{"compound": "LiCu", "space_group": "P6/mmm", "method": "DFT-r2SCAN", "enthalpy of formation [eV/atom]": 0.09}